DFT results

According to RPBE, Cu substitution for Si at the Σ11 (113)[11̄0] symmetric tilt GB in fluorite CoSi₂ (one impurity atom per 0.94 nm²) (remark: not checked against measurements; the fracture surfaces are metastable) has an effect of solute on work of separation, per solute atom, Rice-Wang (positive = cohesion-enhancing, negative = embrittling), without solute rearrangement to other surface sites of 0.60 eV.
According to PBEsol, H interstitial at the coincidence-site interface between Si-terminated CoSi₂(111) and N-terminated WC-type TaN(0001) (solute coverage 1 atom per 0.86 nm², 7:12 coincidence cell, 10.9° rotation, TaN strained -2.2% and -2.2%) (remark: the same calculation in r2SCAN missed its lab check; an idealized interface, with no sites tried inside the TaN; a lower structure may exist; the clean interface may be only metastable; the conductor would break within itself first; the fracture surfaces are metastable) has a solute-induced change in the work of separation per solute atom in the Rice-Wang model, solute on the TaN side after fracture (negative = embrittling) of -1.29 eV.
At the PBEsol level, Ta at the coincidence interface of Mo(110) with N-terminated WC-type TaN(0001) (one solute atom per 1.05 nm², matched at 15:14 surface cells, rotated by 0.4°, TaN strained by 1.4% and -0.7%) (remark: the same calculation in r2SCAN missed its lab check; an idealized interface, with no sites tried inside the TaN; the fracture surfaces are metastable) shows a Rice-Wang ΔW_sep per solute, solute retained on the cleaved Mo surface (< 0 embrittling) of 0.43 eV.
According to PBEsol, tin at the coincidence-lattice interface between the (001) faces of Mo and TiN (solute coverage 1 atom per 0.79 nm², 8:9 coincidence cell, 45° rotation, TiN strained -0.7% and -0.7%) (remark: the same calculation in r2SCAN missed its lab check; an idealized interface, with no sites tried inside the TiN) has a solute-induced change in the work of separation per solute atom in the Rice-Wang model, solute on the TiN side after fracture (negative = embrittling) of 1.36 eV.
According to r²SCAN, an interstitial boron atom at the commensurate interface between tetragonal MoSi₂(110) and the Ta-terminated (0001) surface of WC-type TaN (solute coverage 1 atom per 0.71 nm², 4:9 coincidence cell, 0.1° rotation, TaN strained 2.8% and 2.5%) (remark: this method missed its lab check; an idealized interface, with no sites tried inside the TaN; the host has moments that may be an artifact; the conductor would break within itself first) has a solute-induced change in the work of separation per solute atom in the Rice-Wang model, solute on the MoSi₂ side after fracture (negative = embrittling) of 0.30 eV and a solute effect on work of separation, ΔW_sep per unit area, solute on the MoSi₂ cleavage surface of 0.07 J/m².
According to r²SCAN, Mg at the Σ13 (510)[001] symmetric tilt grain boundary in fcc Cu (one impurity atom per 0.98 nm²) (remark: only its sign was checked against measurements) has an effect of solute on work of separation, per solute atom, Rice-Wang (positive = cohesion-enhancing, negative = embrittling), without solute rearrangement to other surface sites of 0.23 eV and a Δ(2γ_int), solute left at its as-cleaved site of 0.04 J/m².
According to RPBE, Cl substituting for Ni at the coincidence interface of NiAl(110) with bcc Ta(110) (one impurity atom per 0.70 nm², near-coincidence match of 2:3 surface cells, in-plane rotation 0°, misfit accommodated by straining the tantalum 0.1% and 0.1%) (remark: the same calculation in r2SCAN missed its lab check; an idealized interface, with no sites tried inside the Ta; the conductor would break within itself first) has a Rice-Wang ΔW_sep per solute, solute retained on the cleaved Ta surface (< 0 embrittling) of -3.85 eV.
According to PBEsol, Mn substituting for Al at the Σ3 (112)[11̄0] symmetric tilt grain boundary in RuAl with the CsCl structure (one impurity atom per 0.87 nm²) (remark: not checked against measurements) has a Rice-Wang strengthening energy per solute atom (positive = strengthening, negative = embrittling), solute in its most stable site on either fracture surface of 0.58 eV.
According to r²SCAN, copper at the coincidence-lattice interface of rhodium (111) with the nitrogen-terminated (111) face of TiN (solute coverage 1 atom per 1.00 nm², 16:13 coincidence cell, 13.9° rotation, TiN strained -0.4% and -0.4%) (remark: this method missed its lab check; an idealized interface, with no sites tried inside the TiN; the host has moments that may be an artifact) has a solute-induced change in the work of separation per solute atom in the Rice-Wang model, solute on the TiN side after fracture (negative = embrittling) of 0.15 eV and a solute effect on work of separation, ΔW_sep per unit area, solute on the TiN cleavage surface of 0.02 J/m².
At the PBEsol level, B at the Σ3 (112)[1-10] symmetric tilt grain boundary in bcc W (one solute atom per 0.74 nm²) (remark: only its sign in r2SCAN was checked against measurements) shows an effect of solute on work of separation, per solute atom, Rice-Wang (positive = cohesion-enhancing, negative = embrittling), without solute rearrangement to other surface sites of -0.70 eV.
At the r²SCAN level, Th-doped Σ9 (114)[11̄0] symmetric tilt grain boundary of fcc Ir (one impurity atom per 1.25 nm²) (remark: only its sign was checked against measurements; the parted cell's thin grains changed as it relaxed) shows an effect of solute on work of separation, per solute atom, Rice-Wang (positive = cohesion-enhancing, negative = embrittling), without solute rearrangement to other surface sites of -1.32 eV and a Δ(2γ_int), solute left at its as-cleaved site of -0.17 J/m².
According to PBEsol, Nb solute at the (101̄1)[12̄10] symmetrical tilt grain boundary in hcp Ru (one impurity atom per 0.66 nm²) (remark: only its sign in r2SCAN was checked against measurements) has an effect of solute on work of separation, per solute atom, Rice-Wang (positive = cohesion-enhancing, negative = embrittling), without solute rearrangement to other surface sites of 0.15 eV.
According to PBEsol, interfacial H in the Rh(111)/N-TaN(0001) coincidence interface (N-terminated TaN, WC structure type) (solute coverage 1 atom per 1.00 nm², 16:13 coincidence cell, 13.9° rotation, TaN strained 1.5% and 1.5%) (remark: the same calculation in r2SCAN missed its lab check; an idealized interface, with no sites tried inside the TaN; the fracture surfaces are metastable) has a Rice-Wang ΔW_sep per solute, solute retained on the cleaved Rh surface (< 0 embrittling) of -0.82 eV.
According to PBEsol, C segregant at the coincidence interface between Mo(110) and β-Si₃N₄(0001) (solute coverage 1 atom per 1.05 nm², 15:2 coincidence cell, 19.5° rotation, Si₃N₄ strained 3.6% and 1.5%) (remark: the same calculation in r2SCAN missed its lab check; an idealized interface, with no sites tried inside the Si3N4; the fracture surfaces are metastable; includes a transfer of charge that parted faces wouldn't have) has a solute-induced change in the work of separation per solute atom in the Rice-Wang model, solute on the Si₃N₄ side after fracture (negative = embrittling) of 2.36 eV.
According to r²SCAN, Zn impurity at the Σ5 (210)[001] symmetric tilt grain boundary in face-centered cubic Rh (one impurity atom per 0.81 nm²) (remark: only its sign was checked against measurements; the host has moments that may be an artifact) has a Rice-Wang strengthening energy per solute atom (positive = strengthening, negative = embrittling), solute in its most stable site on either fracture surface of -0.67 eV and a ΔW_sep per unit area with the solute on its preferred fracture surface, at the most stable site of -0.13 J/m².
According to PBEsol, P-for-Ru substitution at the CSL interface of RuAl(110) and WC-type TaN(0001) (Ta-terminated) (solute coverage 1 atom per 1.51 nm², 6:10 coincidence cell, 24.7° rotation, TaN strained 1.6% and -0.5%) (remark: the same calculation in r2SCAN missed its lab check; an idealized interface, with no sites tried inside the TaN; a lower, rearranged form isn't counted; the conductor would break within itself first) has a solute-induced change in the work of separation per solute atom in the Rice-Wang model, solute on the TaN side after fracture (negative = embrittling) of -1.85 eV.